DFT results

1. H-passivated AlN(0001) (2×2) surface with N adatoms, reaction Al(CH3)3(g) + H* → Al(CH3)2* + CH4(g) (exchange with a surface group; the molecule's C atom bonds to the surface group's H atom, and the rest of the molecule stays on the surface) at a surface N adatom, 1.00 nm² supercell: rev-vdW-DF2//r2SCAN+rVV10 (remark: not checked against measurements) energy barrier measured from an intermediate 1.45 eV, ΔETS with reactants at infinite separation as reference -0.08 eV, activation energy of the reverse reaction starting from an intermediate 2.26 eV
2. the gas-phase addition WO2Cl2 + SiH4 → WH(O)(SiH3O)Cl2: transition-state theory with Eckart tunneling on PBE0-D3(BJ)//ωB97X-D3(BJ) (remark: not checked against measurements; may be far slower at low pressure) log10 k at 100 °C (high-pressure limit, k in cm³ molecule⁻¹ s⁻¹) -21.6, log10 k at 200 °C (high-pressure limit, k in cm³ molecule⁻¹ s⁻¹) -19.8, log10 k at 300 °C (high-pressure limit, k in cm³ molecule⁻¹ s⁻¹) -18.7, log10 k at 400 °C (high-pressure limit, k in cm³ molecule⁻¹ s⁻¹) -17.8
3. C2H7O7P2 monoanion in an aqueous medium, singlet, closed by a hydrogen bond from an acidic OH to another of its oxygens, protonated at alcohol O and phosphoryl O ×3; ligand, in any protonation state: 1-hydroxyethane-1,1-diphosphonate: ωB97M-V/SMD//B3LYP-D4 with 12 explicit outer waters mean total outer-water charge ⟨Q_IAO⟩ -0.16 e
4. Ti2AlN in P63/mmc, migration of the H interstitial, without tunneling correction, along the fastest diffusion direction, parallel to the (001) plane, p(H2) = 1 bar, dilute-solution approximation, compound formation ignored: r2SCAN+rVV10 + harmonic transition-state theory on rescaled r2SCAN geometries and vibrations (remark: not checked against measurements) common logarithm of the permeability coefficient in atoms per metre per second at 100 °C 12.9, common logarithm of the permeability coefficient in atoms per metre per second at 400 °C 15.6, common logarithm of the permeability coefficient in atoms per metre per second at 800 °C 16.9
5. Al(2,4-pentanedionato)(CH3) adsorbed on the (211) face of Rh, acac: acetylacetonate: rev-vdW-DF2 sum of net atomic Bader charges over the adsorbate 0.61 e, work function change upon adsorption at one adsorbate per 1.07 nm² -0.94 eV, highest adsorbate normal-mode frequency (harmonic approximation) 3062 cm^-1
6. the aqueous conversion of [Bi(OH)2(H2O)4]⁺ (roughly octahedral, singlet) to [Bi(OH)2(H2O)2]⁺ (seesaw, singlet), balanced by liquid water: LC-ωPBE-D3(BJ)/SMD//B3LYP-D4 with no outer waters (remark: not checked against measurements) change in standard Gibbs free energy at 25 °C -20.0 kJ mol⁻¹
7. Cl_O defect in a-In-Ga-Zn-O with a cation ratio of In:Ga:Zn = 4:2:3, O site coordinated by one Ga (1.82 Å), two Zn (1.97, 2.02 Å) and one In (2.26 Å) in the pristine host, Fermi level at CBM, relative to ½Cl2 and ½O2: DD-PBE0 (remark: a learned potential made the glass; not checked against measurements; one site in one model; includes a lasting rearrangement of the glass) formation energy in charge state +1 2.27 eV, formation energy in charge state -1 3.15 eV
8. amorphous InGaZnO4 of low density (4.75 g/cm³), Ga atom (bonded to 4 O; 2.85 Å from the defect) at interstitial H (charge -1; as a hydroxyl; nearest metals In at 2.7 Å, In at 2.8 Å, In at 2.8 Å, Ga at 2.8 Å and Ga at 2.9 Å): r2SCAN (remark: not checked against measurements; a learned potential made the glass; it may ionize in a larger cell; metals trap two of the electrons, and in HSE06 such forms are almost never as stable as charge +1; includes a lasting rearrangement of the glass; without the cell's charged background, about 0.2 eV higher per unit of positive charge; with the core hole its sign may differ) initial-state Ga 1s core-level shift (CLS) from the mean Ga binding energy in the defect-free film 0.26 eV, initial-state Ga 1s core-level binding energy shift relative to the same atom in the defect-free structure 0.13 eV
9. Zn(C2H5)2 on F-precovered Mo(110) (10.7 F/nm²), supercell area of 1.12 nm²: optB88-vdW//rev-vdW-DF2 (remark: the same calculation in rev-vdW-DF2 missed its lab check on clean surfaces; the layer rearranges into a higher form than its reference, and a lower one may exist; an adsorbed state may be short-lived; the layer has a lower arrangement that the search missed) adsorption energy ΔE_ads (exothermic negative) -1.48 eV
10. Mg in place of Li at the 180° domain wall on (11-20) in R3c LiNbO3, the Y wall, charge +1, defect at (0.25, 0.25, 0.25) of the non-polar parent's rhombohedral cell, one defect per 82 Å² of wall: r2SCAN+rVV10 (remark: not checked against measurements) pristine-wall migration barrier for the same area of wall 0.212 eV
11. p(2×2)-O/Ir(111) (0.25 ML, fcc hollow), surface Ir atom (bonded to 9 Ir, and to Br of the adsorbate; 1.2 Å below the adsorbate-free surface's top heavy atom; one of 2 alike) beside reacted HBr (split into Br (on Ir) and H (on O)), areal coverage of 0.98 per square nanometer: r2SCAN on r2SCAN+rVV10 geometries (remark: other products may be lower) Bader charge on Ir in the ground state 0.02 e, final-state Bader charge of Ir, including the core-hole charge -0.14 e, highest minus lowest initial-state Ir 4f7/2 core-level shift (CLS) among like atoms 0.19 eV
12. H-terminated Ge(100)-(2×1) (one H per dimer atom), band of the rock of CH3 bonded to N (the 2nd highest in wavenumber of 3 such; 3 modes per cell) at the reacting site after the step Ge-H* + Hf(NMe2)4 → Ge-Hf(NMe2)3* + HNMe2, 1.3 nm² surface cell: r2SCAN+rVV10 (remark: not checked against measurements; this method's intensities are noisy on Si and Ge, and weak ones by twofold or more; the product may have lower forms) infrared intensity I⊥ (per cell, field perpendicular to the surface plane) 3.6 km/mol
13. Al(C2H5) adsorbed on Al/Sc-terminated Al3Sc(111) precovered with 13.8 Al per nm², 1.16 nm² cell: rev-vdW-DF2 (remark: this method missed its lab check on clean surfaces) energy of formation from Al(s), CH4(g) and H2(g) 1.04 eV, change in E_ads with respect to the pristine surface (positive = less strongly bound) 0.26 eV
14. alpha-quartz silicon dioxide, C-for-Si substitution paired with the H interstitial (C_Si–H_i), charge -1, C1 symmetry, local vibrational mode: the 3rd highest of 6, a bend or wag of H across its bond to C: HSE06 at r2SCAN's lattice ν_harm 1468 cm^-1
15. a-Al2O3 (F coverage: 7.2 nm⁻²), reaction F* + MoOCl4 → Cl* + MoOFCl3, surface cell area 1.11 nm²: optB88-vdW//r2SCAN+rVV10 (remark: not checked against measurements; one patch of a glass that a learned potential made; the slab has a lower form) adsorbed-product state energy with respect to the isolated reactants -0.43 eV, ΔE_rxn (separated reactants → separated products) 0.13 eV, energy required to desorb the gaseous product 0.56 eV
16. HCHO adsorbed on the Al/Ir-terminated IrAl(110) surface: rev-vdW-DF2 (remark: this method missed its lab check) adsorption energy ΔE_ads (exothermic negative) -1.36 eV, E_form (ref. CH4(g), H2O(g), H2(g)) 0.97 eV
17. second transition state in the aqueous cleavage of the Si-H bond of Si(OSiH3)(SiH3)2-H (a cluster model of silicon's native oxide) by water, 3 further explicit waters, in pure water, associative path; at this point: Si-H breaks and H transfer: ωB97M-V/SMD//B3LYP-D4 Si-H WBO (bond to leaving group) 0.39, IAO partial charge of the central Si 0.94 e, IAO-derived partial atomic charge on the H being displaced -0.32 e
18. bare Pt(111) surface, one impact of a neutral 14.3 eV Xe atom, incident axis tilted 45° from the surface normal, two top-layer Pt atoms 1.61 and 1.20 Å off axis, slab T = 0 K, at the time step of largest force on the projectile: r2SCAN+rVV10 on r2SCAN geometries (remark: not checked against measurements; one trajectory, not a mean) potential energy referenced to the undisturbed surface and a distant projectile 4.32 eV
19. reaction CoCl2(PH3)(g) → CoCl2(g) + PH3(g): B2GP-PLYP-D3(BJ)//ωB97X-D3(BJ) (remark: not checked against measurements) D_0 0.70 eV
20. zinc-blende indium(III) phosphide, Al-for-In substitution (Al_In), charge state q = 0: r2SCAN Al off-site displacement Δr 0.00 Å
21. gas-phase dissociative ionization e⁻ + nBuSH → CH3CH2CH2CHSH + H⁺ + 2 e⁻, parent molecule: 1-butanethiol: CCSD(T)//ωB97X-D3(BJ) (remark: not checked against measurements) Eth (thermochemical, 0 K) 17.58 eV
22. δ-Ni2Si(100) slab in which one Si atom 3.1 Å below the Ni-terminated surface is replaced by As, c > a > b cell setting: rev-vdW-DF2 (remark: this method missed its lab check on pure metals; the clean slab may be magnetic; run without spin, though it may be magnetic) substitution energy E_sub with AsH3 gas minus 3/2 H2 as the As reservoir and solid Si as the Si reservoir 0.21 eV
23. system of one Ar atom and an unsupported 1H-MoS2 monolayer with one vacant S site in its upper face: rev-vdW-DF2 on r2SCAN+rVV10 geometries (remark: r2SCAN+rVV10 missed its lab check on the few such cases measured) adsorption energy (in its physisorption well on the upper side, negative if bound) -0.135 eV
24. gaseous SiCl4(NHMe2)⁺, doublet, in loosely held pieces, cation of: tetrachloro(dimethylamine)silicon: ωB97X-D3(BJ) shortest Si–Cl interatomic distance 1.989 Å, silicon–nitrogen distance 3.879 Å
25. gas-phase reaction Mo(OiPr)6 + H2O → Mo(OH)(OiPr)5 + iPrOH: ωB97M-V//PBE0-D3(BJ) (remark: not checked against measurements) 298 K reaction enthalpy 18.4 kJ mol⁻¹, ΔrG (298 K, 1 bar) 6 kJ mol⁻¹, ΔrG (500 K, 1 bar) -4 kJ mol⁻¹, ΔrG (700 K, 1 bar) -15 kJ mol⁻¹
26. aqueous reaction H3PO4 + Si(OH)3(OSiF(OH)2) → SiF(OH)2(OP(O)(OH)2) + Si(OH)4, solutes in molecular (undissociated) form, 1 M in pure water, implicit solvation only: PBE0-D3(BJ)/SMD//B3LYP-D4 (remark: checked against only a few measurements) reaction free energy at 25 °C 15.3 kJ mol⁻¹
27. scission of SiHF* into SiH* and F* on Si-terminated MnP-type RhSi(011) (cell axes ordered b < a < c): RPBE//rev-vdW-DF2 (remark: not checked against measurements) reaction energy with each species adsorbed separately -0.17 eV
28. amorphous HfO2 with 6.7 OH per nm², reaction O-H* + HfCpCl3 → O-HfCl3* + CpH (HfCpCl3 = trichloro(cyclopentadienyl)hafnium) at a full inhibitor layer of bis(dimethylamino)dimethylsilane (bound by SiMe2(NMe2)2 + H* → SiC4H12N* + C2H7N; 1.7 per nm²), less one molecule per cell,, 1.19 nm² cell, gas at 10 Pa: transition-state theory on rev-vdW-DF2//r2SCAN+rVV10 (remark: not checked against measurements; includes a rearrangement of the surface; one patch of a glass that a learned potential made; other bonds change too; with estimated vibrations) −kB d ln k_des/d(1/T) of the gaseous product at 250 °C 0.56 eV, 250 °C desorption rate constant of the gaseous product, as log10(k/s⁻¹) 11.4
29. monoclinic gallium(III) oxide, migration of the Pt interstitial, path: the lowest for long-range travel along one line, charge +2: HSE06 (remark: a rival form or path lies close; not checked against measurements) migration volume ΔVm = ∂Em/∂P 0.2 Å3, slope of migration energy vs. tensile biaxial strain in the (001) plane -22 meV/%, strain coefficient of the migration energy under uniaxial tension along [100] 48 meV/%
30. graphite(0001), one impact of a neutral 5 eV Ar atom, incident at 60° from the normal, on a line that passes 1.62 Å from C at the top and 0.99 Å from C at the top, slab at 0 K: r2SCAN molecular dynamics (remark: not checked against measurements; one trajectory, not a mean) θf (scattered Ar, from normal) 67 deg, scattering angle of reflected Ar relative to the incident direction 53 deg
31. Hf0.5Zr0.5O2:Ce (Pca2₁, Ce on 6.25% of cation sites), (111) film with εxx = εyy = -1% in the film plane, one Hf15Zr15Ce2O64 SQS supercell, all polar units switched together via the tetragonal phase: HSE06 on r2SCAN+rVV10 geometries theoretical bandgap (at the transition state) 4.22 eV
32. diamond cubic silicon in Fd-3m, Pt at a substitutional site paired with the H interstitial (Pt_Si–H_i), total magnetic moment 1 μB for q = 0 and 0 μB for q = -1: r2SCAN (remark: the spin is unsure; the carrier changes its orbital on the way; such barriers missed their lab check, and real ones can be far lower) electron capture barrier from Marcus theory (initial charge state 0) 0.03 eV, Eb (Marcus), hole capture, q = -1 0.38 eV